[GLLB-SC] Cs2HgO2 (space group I4/mmm): calculated E_gap = 4.51 eV